Calculated properties

Calculations on O at a vacancy of Pt near Pt on Al's site in PtAl in No. 198 with DFT-r2SCAN yield a distance from the O defect atom to the nearest Pt site of the perfect lattice of 1.14 Å.